F_O in amorphous In-Zn oxide (In:Zn = 2:1), O site with d(O–Zn) = 2.09 Å and d(O–In) = 2.15, 2.17, 2.21 Å in the defect-free cell
functional: HSE06
remark: a learned potential made the glass; not checked against measurements; one site in one model
reaction energy of filling the O vacancy (negative if favourable) (from ½F2, charge +2 when empty and +1 when filled, Fermi level at the conduction band minimum): -4.46 eV

silicon, Cl in an interstitial position, defects of charge +1 at 1×10²⁰ cm⁻³, 300 K, single-mode relaxation time approximation, no scattering by free electrons or holes
functional: HSE06 (partly with r2SCAN force constants) + T-matrix and Boltzmann transport
remark: the same calculation in r2SCAN missed its lab check on dopants that give free carriers; from a small supercell, whose images affect the defect strongly; rough, as an atom is too loosely held to be harmonic
phonon frequency (below which 50% of the heat is carried): 1.9 THz
phonon mean free path (below which 50% of the heat is carried): 1000 nm

amorphous Ga2O3, O atom (neighbours Ga at 1.85 Å (which has 4 O), Ga at 1.89 Å (5 O), Ga at 2.04 Å (5 O); 2.37 Å from the defect) at an O vacancy (charge +2; the missing O was bonded to 3 Ga; nearest metals Ga at 2.1 Å, Ga at 2.1 Å, Ga at 2.3 Å, Ga at 2.7 Å and Ga at 3.1 Å)
functional: r²SCAN
remark: such values missed their lab check; a learned potential made the glass
quadrupole coupling C_Q of ¹⁷O: 6.65 MHz
field-gradient asymmetry η: 0.40

a stack of amorphous HfO2 between Ru(0001) electrodes
functional: LAK
remark: one small model of the interface
number of Bader electrons gained by the electrode per interface area: -0.34 per nm²

gallium nitride, vacancy on the Ga sublattice adjacent to a F-for-N substitution, charge +2, spin 3/2, about Cs symmetry, nucleus: N with 3 Ga at 1.93 to 1.94 Å, with the most spin, mean of 3 alike
functional: r2SCAN on HSE06 geometries
remark: a state with opposed spins is lower; the ground state is unsure; in a test radical the isotropic part was over 25% off the all-electron value
isotropic ¹⁴N hyperfine coupling a: 19.8 MHz
axial ¹⁴N hyperfine coupling b (A∥ = a + 2b): 12.8 MHz

amorphous multicomponent oxide with In, Ga and Zn cations in a mole ratio of 4:2:3, In atom (neighbours O at 2.06, 2.10, 2.11, 2.13 and 2.20 Å; nearest metal In at 3.13 Å; 5.08 Å from the defect) at an O vacancy (charge +1; the missing O was bonded to 1 In, 1 Ga and 1 Zn; nearest metals Ga at 1.9 Å, Zn at 2.3 Å, In at 2.6 Å, Zn at 3.0 Å and In at 3.5 Å)
functional: LAK on r2SCAN geometries
remark: a learned potential made the glass; it may ionize in a larger cell; this form is never the stable one in HSE06
net s spin on the atom (in its PAW sphere): 0.002 electrons
net p spin on the atom (in its PAW sphere): 0.001 electrons
net d spin on the atom (in its PAW sphere): 0.000 electrons

isolated neutral Ni–Pt atom pair, ΔE = E_pair − ΣE_atom, lowest electronic state identified
functional: scalar-relativistic LDA
remark: not checked against measurements; lacks spin-orbit coupling, which matters here
interaction energy (1 Å apart): 150.3 eV
interaction energy (1.1 Å apart): 90.73 eV
interaction energy (1.2 Å apart): 54.45 eV
interaction energy (1.3 Å apart): 32.02 eV
interaction energy (1.4 Å apart): 17.90 eV
interaction energy (1.5 Å apart): 8.913 eV

hydroxylated α-Al2O3(0001), with 15.3 bridging OH per nm², gain peak (mostly the bend of OH bonded to two Al and Hf) in the infrared difference spectrum (after less before, reacting groups only, field normal to the surface, 20 cm-1 line width) of the step O-HfCl3* + H2O → O-HfCl2(OH)* + HCl (earlier: HfCl4 binds at O-H and loses Cl as HCl), 1.4 nm² cell
functional: r2SCAN+rVV10
remark: not checked against measurements; the product may have lower forms
infrared intensity gained (per cell, as that of one line of the same height): 52 km/mol

gaseous SiClI, name: chloroiodosilylene
functional: ωB97X-D3(BJ)
zero-point energy: 0.065 eV

isolated neutral K–Hg atom pair, lowest-energy electronic solution found, classical scattering integral over the repulsive part of the pair potential, energy as ECM
functional: scalar-relativistic LDA
remark: not checked against measurements
momentum-transfer cross section (at 100 eV): 4.60 Å²
momentum-transfer cross section (at 300 eV): 2.82 Å²
momentum-transfer cross section (at 1000 eV): 1.54 Å²
momentum-transfer cross section (at 3000 eV): 0.801 Å²

4H-silicon carbide, As-for-C substitution, 4H polytype, C(h) site, q = +1, no phonon-carrier scattering, defect concentration 1×10²⁰ cm⁻³, directionally averaged
functional: PBEsol (partly with r2SCAN force constants) + T-matrix and Boltzmann transport
remark: the same calculation in r2SCAN missed its lab check on dopants that give free carriers; the defect's scattering is probably a little low
reduction of the lattice thermal conductivity at 300 K: 59 %
added thermal resistivity at 300 K: 3.4 m K/kW

a-InGaZnO4 obtained at a quenching rate of 270 K ps⁻¹, Zn atom (neighbours O at 1.92, 1.97 and 2.02 Å; nearest metal Zn at 2.79 Å; 2.13 Å from the defect) at an O vacancy (charge +1; the missing O was bonded to 1 In, 1 Ga and 2 Zn; nearest metals Ga at 1.8 Å, Zn at 2.1 Å, In at 2.3 Å, Zn at 2.7 Å and Ga at 3.5 Å)
functional: r²SCAN
remark: not checked against measurements; a learned potential made the glass; it may ionize in a larger cell; the isotropic part lacks core polarization; this form is never the stable one in HSE06
isotropic ⁶⁷Zn hyperfine coupling: 136 MHz
principal ⁶⁷Zn hyperfine value (smallest in size): 129 MHz
principal ⁶⁷Zn hyperfine value (middle in size): 131 MHz
principal ⁶⁷Zn hyperfine value (largest in size): 148 MHz

GaN:O (P6_3mc, N_O = 6.1×10²⁰ cm⁻³, substitutional on 1.39% of the N sublattice), periodic neutral impurities, r2SCAN lattice of the undoped host, spin-orbit coupling neglected
functional: LAK on r2SCAN geometries
remark: not checked against measurements
shift of the valence band edge on doping (aligned at the host's cores): -0.035 eV
spectral weight kept by the valence band edge: 99 %
share of the valence band edge on O: 0.2 %
shift of the conduction band edge on doping (aligned at the host's cores): -0.108 eV
spectral weight kept by the conduction band edge: 97 %
share of the conduction band edge on O: 1.3 %

zinc-blende cadmium sulfide, Li-for-Cd substitution
functional: r²SCAN
distance from the Li atom to its nearest neighbour, S (charge +1): 2.35 Å
displacement of the Li atom from the lattice site (charge +1): 0.54 Å

P substituting for Ru at the Σ5 (310)[001] symmetric tilt grain boundary in CsCl-type RuAl, 3.55 solute atoms per nm²
functional: LAK + Landauer transport
remark: the same calculation in r2SCAN missed its lab check on pure metals' clean boundaries; the solute changed the boundary's structure; may not be converged
specific resistance added to the clean boundary's: -0.15 fΩ m²
specific resistance: 2.42 fΩ m²
mean electron reflection probability: 75.9 %
Landauer conductance per area: 0.3134 ×10¹⁵ S/m²

amorphous multicomponent oxide with In, Ga and Zn cations in a mole ratio of 1:1:2, O atom (bonded to 1 In, 1 Ga and 2 Zn; 2.70 Å from the defect) at interstitial H (charge +1; as a hydroxyl; nearest metals Zn at 2.2 Å, Zn at 2.4 Å, Zn at 2.5 Å, Ga at 2.5 Å and In at 2.7 Å)
functional: HSE06 on r2SCAN geometries
remark: such values missed their lab check; a learned potential made the glass
quadrupole coupling C_Q of ¹⁷O: 3.44 MHz

amorphous AlOF, reaction Al* + 3 F* + Si(CH3)3(OCH3)(g) → Al vacancy + AlF2(OCH3)(g) + SiF(CH3)3(g) at a top Al atom (originally bonded to 4 F and 2 O), in a rebuilt form of the surface, 1.39 nm² cell
functional: RPBE//r2SCAN+rVV10
remark: r2SCAN+rVV10 missed its lab check on which materials etch; one site of one small amorphous model
overall reaction energy per atom removed: 2.94 eV

missing O atom near the interface of amorphous Al2O3 with amorphous InGaZnO4, 0.2 Å from interface 1 on the amorphous InGaZnO4 side
functional: TASK
remark: one site in one model; shallow levels aren't counted; a lower structure may be missing
stable charge with the Fermi level at the VBM of amorphous InGaZnO4: 2 e
stable charge with the Fermi level at the CBM of amorphous InGaZnO4: 0.00 e

Ca-substituted perovskite SrTiO3 (4 Ca on Sr sites per 8 formula units), one quasi-random cell, (001) film at -3% biaxial strain, space group P42mc, pseudocubic axes a ≤ b
functional: LDA
remark: the same calculation in r2SCAN+rVV10 missed its lab check; the perovskite cell's tilts and polarity may come from its cation order; for one orientation of the dopants; the cell is polar, so this may be a frozen ferroelectric's response; r2SCAN+rVV10 missed a lab check of how strain shifts anatase's soft mode; omits the quantum motion that keeps real SrTiO3 non-polar
soft-mode frequency along a: 92 cm-1
soft-mode frequency along b: 92 cm-1
soft-mode frequency along c: 60 cm-1
soft-mode share of the ionic permittivity along a: 0.19
soft-mode share of the ionic permittivity along b: 0.19
soft-mode share of the ionic permittivity along c: 0.51

clean Mo(110), MoO2Cl2 adsorbed on a full inhibitor layer of trimethoxy(phenyl)silane (bound by SiPh(OMe)3 → SiC9H13O3* + ½ H2; 1.3 per nm²), less one molecule per cell,, surface cell area 1.54 nm²
functional: r2SCAN+rVV10
shortest distance from the molecule's O to the surface's Mo: 2.09 Å
shortest distance from the molecule's Mo to the surface's Mo: 2.46 Å
height of the precursor's Mo above the undisturbed layer's top heavy atom: -3.4 Å
net Bader charge of the adsorbed molecule: -2.59 e

epsilon-dititanium nitride (P4_2/mnm, tetragonal)
functional: r2SCAN+SOC
remark: not checked against measurements
ballistic conductance per area (across the (001) plane): 0.817 ×10¹⁵ S/m²
ballistic conductance per area (across the (100) plane): 0.427 ×10¹⁵ S/m²
ballistic conductance per area (across the (110) plane): 0.423 ×10¹⁵ S/m²
ballistic conductance per area (across the (101) plane): 0.738 ×10¹⁵ S/m²
ballistic conductance per area (across the (111) plane): 0.690 ×10¹⁵ S/m²
ballistic conductance per area (mean over all planes): 0.581 ×10¹⁵ S/m²

HCOOH on the (0001) surface of ruthenium
functional: detailed balance with unit sticking on rev-vdW-DF2
remark: this method missed its lab check on binding energies
log10 of the desorption rate constant in s⁻¹ (200 °C): 8.0
log10 of the desorption rate constant in s⁻¹ (300 °C): 9.4
log10 of the desorption rate constant in s⁻¹ (400 °C): 10.4

OH-terminated m-ZrO2(-111) (4.5 bridging OH nm⁻²), surface O atom (bonded to Zr, and to Zr of the adsorbate; 0.6 Å above the adsorbate-free surface's top heavy atom) beside the adsorbed product of the step (O)2Zr(NMe2)2* + H2O → (O)2Zr(NMe2)(OH)* + HNMe2 (earlier: Zr(NMe2)4 binds at O-H and loses NMe2 as HNMe2, then the grafted group loses NMe2 as HNMe2 to another O-H), surface coverage 0.75 nm⁻²
functional: r2SCAN ΔSCF on r2SCAN+rVV10 geometries
remark: its lab check passed, but had no case like this; the product may have lower forms
core-level O 1s binding energy (from the vacuum level of the adsorbate-free surface, calibrated to one measured line): 533.82 eV
core-level O 1s binding-energy shift (relative to the substrate's own line): -0.84 eV
initial-state part of the O 1s shift (relative to the substrate's own line): -0.94 eV
final-state (screening) part of the O 1s shift (relative to the substrate's own line): 0.10 eV

non-crystalline Ga-Zn oxide of metal composition Ga:Zn = 5:1, Ga atom (neighbours O at 1.83, 1.83, 1.89 and 1.92 Å; nearest metal Zn at 2.85 Å; 4.58 Å from the defect) at an O vacancy holding one H (charge 0; as H on metal; the missing O was bonded to 3 Ga; nearest metals Ga at 1.3 Å, Ga at 1.7 Å, Ga at 2.8 Å, Ga at 3.3 Å and Ga at 3.5 Å)
functional: r²SCAN
remark: a learned potential made the glass; this form is never the stable one in HSE06
net s spin on the atom (in its PAW sphere): 0.004 electrons
net p spin on the atom (in its PAW sphere): 0.005 electrons
net d spin on the atom (in its PAW sphere): 0.001 electrons

the gas-phase dissociative electron attachment e⁻ + CNMe → CH2NC⁻ + H, parent molecule: methyl isocyanide
functional: CCSD(T)//ωB97X-D3(BJ)
remark: not checked against measurements
thermochemical threshold energy at 0 K: 2.96 eV

gas-phase reaction InMe2(dmp) + HF → InMeF(dmp) + CH4, dmp: 3-dimethylaminopropyl
functional: CCSD(T)//PBE0-D3(BJ)
remark: not checked against measurements
reaction enthalpy at 298 K: -122.3 kJ/mol

amorphous multicomponent oxide with In, Ga and Zn cations in a mole ratio of 1:1:4, O atom (neighbours Ga at 1.84 Å (which has 3 O), Zn at 1.96 Å (4 O), In at 2.07 Å (6 O); 3.0 Å from the defect) at an O vacancy (charge 0; the missing O was bonded to 1 Ga and 2 Zn; nearest metals Zn at 1.5 Å, Ga at 1.6 Å, Zn at 1.8 Å, Zn at 3.4 Å and In at 3.6 Å), broadening = 1 eV, energy calibrated to expt. ZnO peak
functional: LAK with a full core hole on r2SCAN geometries
remark: not checked against measurements; a learned potential made the glass
peak cross-section of the O K-edge absorption (1st of 3 peaks): 0.73 Mb
peak cross-section of the O K-edge absorption (2nd of 3 peaks): 0.84 Mb
peak cross-section of the O K-edge absorption (3rd of 3 peaks): 0.44 Mb

gas-phase dissociation InMe2(OSiH3)⁻ → InMe2 + SiH3O⁻
functional: ωB97M-V//ωB97X-D3(BJ)
remark: not checked against measurements
dissociation energy at 0 K: 1.88 eV

aqueous cleavage of the Si-N bond of Si(NH2)2-NH in the ring Si(NH2)2NH(SiH2NH)2 (a cluster model of silicon nitride) by HF with H3O⁺, 3 extra explicit H2O, [preassociated etchant] = 1 M, associative mechanism
functional: ωB97M-V/SMD//B3LYP-D4
remark: this method missed its lab check
Gibbs energy of the third intermediate relative to the separated reactants (adduct, 25 °C): -86.6 kJ/mol
Gibbs energy of the fourth transition state relative to the separated reactants (2 H transfers, 25 °C): -61.3 kJ/mol
Gibbs energy of the fourth intermediate relative to the separated reactants (adduct, 25 °C): -131.8 kJ/mol
Gibbs energy of the fifth transition state relative to the separated reactants (Si-N breaks, 25 °C): -107.3 kJ/mol
Gibbs energy of the product complex relative to the separated reactants (25 °C): -178.7 kJ/mol

HfZrO4 (Pc), K migration by the interstitial mechanism, an ordered alloy, path: the lowest for long-range travel along one line, charge +1
functional: HSE06
remark: a rival form or path lies close; not checked against measurements
lowest principal value of the saddle's elastic dipole less the ground state's orientation average (positive if it expands the crystal): -17.2 eV
middle principal value of the saddle's elastic dipole less the ground state's orientation average (positive if it expands the crystal): 7.7 eV
highest principal value of the saddle's elastic dipole less the ground state's orientation average (positive if it expands the crystal): 17.0 eV

Si2H6 adsorbed on the SiCl-precovered Si-terminated CoSi2(111) surface (5.4 SiCl/nm²), supercell area of 1.12 nm²
functional: r2SCAN+rVV10//rev-vdW-DF2
remark: the same calculation in rev-vdW-DF2 missed its lab check on clean surfaces
adsorption energy (negative if bound): -0.46 eV
change in adsorption energy from the clean surface (positive if weaker): -0.13 eV

non-crystalline Ga-Zn oxide of metal composition Ga:Zn = 1:1, O atom (bonded to 4 Zn; 3.13 Å from the defect) at an O vacancy (charge +2; the missing O was bonded to 2 Ga and 2 Zn; nearest metals Ga at 2.5 Å, Zn at 2.6 Å, Zn at 3.0 Å, Ga at 3.1 Å and Zn at 3.1 Å)
functional: r²SCAN
remark: such values missed their lab check; a learned potential made the glass
quadrupole coupling C_Q of ¹⁷O: 1.98 MHz
field-gradient asymmetry η: 0.29